DFT results

r2SCAN+rVV10 gives Cs2SbBr5 (I4mm) a theoretical smallest valence-to-conduction band separation at the same k-point of 3.10 eV. GGA-PBE predicts that Na6MnCl8 (Fm-3m, no. 225) has a maximum atomic magnetic moment μ_max of 4.40 μB, a spontaneous magnetization of 0.00 T and an energy advantage of parallel spin alignment over the best alternative arrangement of -1 meV per magnetic atom. r²SCAN gives RuGe4P4 (P1, no. 1) a magnetization M of 0.00 μB/atom. GGA-PBE gives CaMo2B6 (P6/mmm, no. 191) an average volume per atom of 9.7 Å³/atom. HSE predicts that BaCd2Sb2 (P-3m1, no. 164) has a theoretical smallest valence-to-conduction band separation at the same k-point of 0.55 eV. r²SCAN predicts that U3O6F (P-1, no. 2) has a maximum atomic magnetic moment μ_max of 1.62 μB, a spontaneous magnetization of 0.47 T and an energy advantage of parallel spin alignment over the best alternative arrangement of 6 meV per magnetic atom. r2SCAN+rVV10 gives CuMnOF2 (C2/m) a maximum atomic magnetic moment μ_max of 3.87 μB, a spontaneous magnetization of 0.00 T and an energy advantage of parallel spin alignment over the best alternative arrangement of -19 meV per magnetic atom. HSE gives CdZn(OH)4 (P21) a theoretical band gap of 3.73 eV.